Calculated properties

Q: What does r²SCAN with HSE06 band edges give for F<sub>O</sub> in La<sub>2</sub>Se<sub>3</sub>O<sub>9</sub> (space group Pnma, no. 62) (Wyckoff position 4c at (0.16, 0.25, 0.07))?
A: The N<sub>unpaired</sub> (q = +1) is 0.00, the N<sub>unpaired</sub> (q = 0) is 1 and the N<sub>unpaired</sub> (q = -1) is 0.00.

Q: What does r²SCAN+rVV10 with HSE06 band edges give for Br<sub>S</sub> in AuPS<sub>4</sub> (space group P-1, no. 2) (Wyckoff 2i, at 0.33 0.97 0.83 in direct coordinates)?
A: The N<sub>unpaired</sub> (q = +1) is 0.00, the N<sub>unpaired</sub> (q = 0) is 1 and the N<sub>unpaired</sub> (q = -1) is 0.00.

Task: estimate the r²SCAN with HSE06 band edges result for Nb<sub>Zr</sub> in Zr<sub>3</sub>Sr<sub>2</sub>O<sub>8</sub> (space group C2/m, no. 12) (4h site at (0, 0.26, 0.5)) (remark: further charges may be stable).
Answer: N<sub>unpaired</sub> (q = +1) 0.00, N<sub>unpaired</sub> (q = 0) 1 and N<sub>unpaired</sub> (q = -1) 2

Q: What does r²SCAN with HSE06 band edges give for La<sub>Sr</sub> in SrSi<sub>7</sub>N<sub>10</sub> (space group Pc, no. 7) (remark: further charges may be stable)?
A: The N<sub>unpaired</sub> (q = +1) is 0.00 and the N<sub>unpaired</sub> (q = 0) is 1.

Q: What does r²SCAN with HSE06 band edges give for Cl<sub>C</sub> in 3C-SiC (remark: further charges may be stable)?
A: The N<sub>unpaired</sub> (q = +3) is 0.00, the N<sub>unpaired</sub> (q = +2) is 1 and the N<sub>unpaired</sub> (q = +1) is 0.00.

Q: What does r²SCAN with HSE06 band edges give for Rh<sub>Cu</sub> in delafossite RhCuO<sub>2</sub> (space group R-3m, no. 166) (remark: further charges may be stable)?
A: The N<sub>unpaired</sub> (q = +1) is 1, the N<sub>unpaired</sub> (q = 0) is 0.00 and the N<sub>unpaired</sub> (q = -1) is 1.

Task: estimate the r²SCAN with HSE06 band edges result for H<sub>i</sub> in ZnHgMg<sub>2</sub>S<sub>4</sub> (space group I-42m, no. 121).
Answer: N<sub>unpaired</sub> (q = +1) 0.00, N<sub>unpaired</sub> (q = 0) 1 and N<sub>unpaired</sub> (q = -1) 0.00

Task: estimate the r²SCAN with HSE06 band edges result for La<sub>Ba</sub> in BaAsF<sub>7</sub> (space group P-1, no. 2).
Answer: N<sub>unpaired</sub> (q = +1) 0.00, N<sub>unpaired</sub> (q = 0) 1 and N<sub>unpaired</sub> (q = -1) 0.00

Q: What does r²SCAN+rVV10 with HSE06 band edges give for Te<sub>I</sub> in Re<sub>6</sub>Se<sub>7</sub>I<sub>4</sub> (space group R3c, no. 161) (6a (0, 0, 0.14)) (remark: further charges may be stable)?
A: The N<sub>unpaired</sub> (q = 0) is 1 and the N<sub>unpaired</sub> (q = -1) is 0.00.

Task: estimate the r²SCAN with HSE06 band edges result for Th<sub>Na</sub> in Th<sub>2</sub>NaK<sub>3</sub>O<sub>6</sub> (space group C2/c, no. 15).
Answer: N<sub>unpaired</sub> (q = +3) 0.00, N<sub>unpaired</sub> (q = +2) 1, N<sub>unpaired</sub> (q = +1) 2, N<sub>unpaired</sub> (q = 0) 3 and N<sub>unpaired</sub> (q = -1) 2

Q: What does r²SCAN+rVV10 with HSE06 band edges give for P<sub>S</sub> in ZrS<sub>3</sub> (space group Cmcm, no. 63) (8g site at (0.2, 0.91, 0.25))?
A: The N<sub>unpaired</sub> (q = +3) is 0.00, the N<sub>unpaired</sub> (q = +2) is 1, the N<sub>unpaired</sub> (q = +1) is 0.00, the N<sub>unpaired</sub> (q = 0) is 1 and the N<sub>unpaired</sub> (q = -1) is 0.00.

Task: estimate the r²SCAN with HSE06 band edges result for Bi<sub>Cu</sub> in W<sub>2</sub>CuBiO<sub>8</sub> (space group P-1, no. 2) (remark: further charges may be stable).
Answer: N<sub>unpaired</sub> (q = +2) 0.00, N<sub>unpaired</sub> (q = +1) 1 and N<sub>unpaired</sub> (q = 0) 0.00

Task: estimate the r²SCAN with HSE06 band edges result for Cl<sub>i</sub> in Suzuki phase CdNa<sub>6</sub>Cl<sub>8</sub>.
Answer: N<sub>unpaired</sub> (q = +1) 0.00, N<sub>unpaired</sub> (q = 0) 1 and N<sub>unpaired</sub> (q = -1) 0.00

Task: estimate the r²SCAN with HSE06 band edges result for N<sub>O</sub> in BaGe<sub>2</sub>O<sub>5</sub> (space group Cmce, no. 64) (8f (0, 0.17, 0.4)).
Answer: N<sub>unpaired</sub> (q = +3) 0.00, N<sub>unpaired</sub> (q = +2) 1, N<sub>unpaired</sub> (q = +1) 0.00, N<sub>unpaired</sub> (q = 0) 1 and N<sub>unpaired</sub> (q = -1) 0.00

Q: What does r²SCAN+rVV10 with HSE06 band edges give for N<sub>Se</sub> in 3R-GaSe (3a (0, 0, 0.29))?
A: The N<sub>unpaired</sub> (q = 0) is 1 and the N<sub>unpaired</sub> (q = -1) is 0.00.

Task: estimate the r²SCAN+rVV10 with HSE06 band edges result for As vacancy in BaAgAs (space group P63/mmc).
Answer: N<sub>unpaired</sub> (q = +1) 0.00 and N<sub>unpaired</sub> (q = 0) 1